DFT results

* CdI2-type hafnium(IV) telluride: r2SCAN+rVV10 (remark: doubtful) DOS near EF (about ±0.4 eV) 0.183 states/eV per atom